DFT results

- CdSnN2 in I-42d, #122: MACE-MPA-0 (machine-learned potential) atomic volume 16.0 Å^3/atom
- LaHfSbO6 in P312: r2SCAN lattice parameter a 5.383 Å, cell parameter along the c axis 5.148 Å, theoretical density 6.878 g/cm³, average nearest-neighbor distance 2.055 Å
- Sn3S3Se2Te in P3m1, #156, +1.6% biaxial strain in the (0001) plane: rev-vdW-DF2 atomic volume 25.8 Å^3/atom
- ordered NbReS3.5Te0.5 in Pm, #6: HSE06+D3(BJ) formation energy -1.02 eV per atom
- InGaMgO4 in R3m, #160: HSE06 computed minimum direct energy gap 3.873 eV
- ordered Sn0.25Si0.75Te2 in C2, #5: r2SCAN computed bandgap 1.06 eV
- Hf4S5Te3 in P3m1: HSE06+D3(BJ) (remark: doubtful: it includes the strain energy of another functional's geometry) formation energy -1.49 eV per atom
- Zr2MnZn in P4/mmm, #123: HSE06 atomic volume 17.3 Å^3/atom
- BaPbSn2O6 in P4/mmm: r2SCAN computed minimum direct energy gap 2.621 eV
- Ag4Co3IrTe8 in R-3m, #166, -2% biaxial strain in the (0001) plane: PBEsol atomic volume 23.9 Å^3/atom
- Sc5Mn4Cu in P4/mmm, #123: r2SCAN total magnetic moment per atom 1.09 μB/atom
- V3Ru2 in P4/mmm: PBEsol density of states within about 0.2 eV of the Fermi energy 1.121 states/eV per atom
- WCoFe6 in Fmmm, #69: OFR2 density of states within about 0.2 eV of the Fermi energy 1.304 states/eV per atom, electron spin polarization in an energy window around E_F 11.50 %, largest single-site spin moment (m_max) 1.244 Bohr magnetons
- CdHg2Te3 in F222: optPBE-vdW density of states within about 0.2 eV of the Fermi energy 0.401 states/eV per atom
- Pb2MgSe3 in Immm, #71: r2SCAN electron effective mass 0.22 m₀
- Y2SiMoO8 in I-4: MGGAC electron effective mass 2.88 m₀
- ScAl2Ga6 in P6/mmm, #191: WC (remark: doubtful: the k-mesh, or the interpolation on it, may be too coarse) density of states within about 0.2 eV of the Fermi energy 0.408 states/eV per atom
- CaSiN2 in I-42d, #122: LAK hole effective mass (harmonic mean over directions) 1.386 m₀
- Ir7Ni in Fm-3m, #225: HSE06 computed bandgap 0.00 eV
- ordered Sr2Zn0.5Cd0.5Sn2OS6 in P-4, #81, on the lattice of Sr4ZnCdGe4O2S12: MACE-MPA-0 (machine-learned potential) Voigt–Reuss–Hill shear modulus 22.56 GPa, VRH Young's modulus 59.06 GPa, single-crystal elastic constant C11 81.29 GPa, single-crystal elastic constant C12 39.38 GPa, single-crystal elastic constant C13 32.20 GPa, single-crystal elastic constant C33 93.73 GPa
- Ge7SSe5Te in R3m, #160: PBEsol (remark: doubtful: it relaxed to a cell whose proportions differ from the given one's by over 8%) electron effective mass 0.12 m₀
- Sr2Mg2ZnHg3Si4 in Cm: PBEsol+D3 (remark: doubtful: it includes the strain energy of another functional's geometry) formation energy -0.24 eV per atom
- CuZn2Ge in P63/mmc: MACE-MPA-0 (machine-learned potential) formation energy 0.08 eV per atom
- Hf2ZrSiO8 in Cmm2, #35, on the lattice of Hf2TiSiO8: PBEsol computed bandgap 2.67 eV